First-principles data

We ran r²SCAN+rVV10 on C₄H₁₁NO₂ (space group #14) and found that its B/G ratio is 2.46, its longitudinal sound velocity is 4.18 km/s, its shear-wave speed cs is 2.15 km/s, its average speed of sound is 2.41 km/s, its θ_Debye is 368 K and its minimum lattice thermal conductivity is 1.2 W/m·K.
We ran r²SCAN+rVV10 on C₄H₄N₂S₂ (space group #14) and found that its B/G ratio is 2.66, its longitudinal sound velocity is 3.54 km/s, its shear-wave speed cs is 1.77 km/s, its average speed of sound is 1.99 km/s, its θ_Debye is 258 K and its minimum lattice thermal conductivity is 0.75 W/m·K.
We ran r2SCAN on GdLuS3 (space group Cmcm) and found that its B/G ratio is 2.74, its longitudinal sound velocity is 4.41 km/s, its shear-wave speed cs is 2.18 km/s, its average speed of sound is 2.45 km/s, its θ_Debye is 259 K and its minimum lattice thermal conductivity is 0.62 W/m·K.
When MnMo₄Si₃ (space group #140) is calculated with r2SCAN (remark: metallic, and in good metals electrons carry most of the heat), the B/G ratio is 1.82, the longitudinal sound velocity is 7.11 km/s, the shear-wave speed cs is 4.01 km/s, the average speed of sound is 4.46 km/s, the θ_Debye is 553 K and the minimum lattice thermal conductivity is 1.5 W/m·K.
We ran r2SCAN on Al₂Ca₆Mg₅O₃₆Si₁₁ (space group #1) and found that its B/G ratio is 1.59, its longitudinal sound velocity is 8.22 km/s, its shear-wave speed cs is 4.81 km/s, its average speed of sound is 5.33 km/s, its θ_Debye is 716 K and its minimum lattice thermal conductivity is 2.0 W/m·K.
We ran r2SCAN on Au₂MgPt₅ (space group #139) (remark: metallic, and in good metals electrons carry most of the heat) and found that its B/G ratio is 3.69, its longitudinal sound velocity is 3.89 km/s, its shear-wave speed cs is 1.73 km/s, its average speed of sound is 1.96 km/s, its θ_Debye is 232 K and its minimum lattice thermal conductivity is 0.65 W/m·K.
We ran r2SCAN on In₅Th₃ (space group #63) (remark: metallic, and in good metals electrons carry most of the heat) and found that its B/G ratio is 2.32, its longitudinal sound velocity is 3.60 km/s, its shear-wave speed cs is 1.88 km/s, its average speed of sound is 2.11 km/s, its θ_Debye is 207 K and its minimum lattice thermal conductivity is 0.45 W/m·K.
When Ir2ZnAl8 (space group C2/m) is calculated with r2SCAN (remark: metallic, and in good metals electrons carry most of the heat), the B/G ratio is 1.85, the longitudinal sound velocity is 5.95 km/s, the shear-wave speed cs is 3.33 km/s, the average speed of sound is 3.71 km/s, the θ_Debye is 444 K and the minimum lattice thermal conductivity is 1.1 W/m·K.
When HfYZn₁₇ (space group #160) is calculated with r2SCAN (remark: metallic, and in good metals electrons carry most of the heat), the B/G ratio is 1.57, the longitudinal sound velocity is 4.88 km/s, the shear-wave speed cs is 2.86 km/s, the average speed of sound is 3.17 km/s, the θ_Debye is 383 K and the minimum lattice thermal conductivity is 0.97 W/m·K.
When BaTi6O13 (space group P-1) is calculated with r2SCAN, the B/G ratio is 1.96, the longitudinal sound velocity is 7.11 km/s, the shear-wave speed cs is 3.92 km/s, the average speed of sound is 4.37 km/s, the θ_Debye is 576 K and the minimum lattice thermal conductivity is 1.6 W/m·K.
When GaMg₂Zn (space group #38) is calculated with r2SCAN (remark: metallic, and in good metals electrons carry most of the heat), the B/G ratio is 1.73, the longitudinal sound velocity is 4.87 km/s, the shear-wave speed cs is 2.78 km/s, the average speed of sound is 3.09 km/s, the θ_Debye is 349 K and the minimum lattice thermal conductivity is 0.83 W/m·K.
We ran r2SCAN on AlCu₅ (space group #12) (remark: metallic, and in good metals electrons carry most of the heat) and found that its B/G ratio is 2.93, its longitudinal sound velocity is 5.29 km/s, its shear-wave speed cs is 2.56 km/s, its average speed of sound is 2.88 km/s, its θ_Debye is 376 K and its minimum lattice thermal conductivity is 1.1 W/m·K.